DFT results

compound & case & functional & remark & net change over the step in the simulation cell's out-of-plane dipole (positive outwards, initial surface to final surface, any gas-phase product removed) [e Å] \\
\hline
Si(100)-(2×1), with one OH and one H on each dimer, and every OH on the same side of the row & reaction O-H* + O-Ta(NMe2)4* → (O)2Ta(NMe2)3* + HNMe2 (later ligand exchange; following O-H* + Ta(NMe2)5 → O-Ta(NMe2)4* + HNMe2; the grafted Ta is bonded to one O of the surface), 1.18 nm² cell & r2SCAN+rVV10 & may be largely strain & -0.17 \\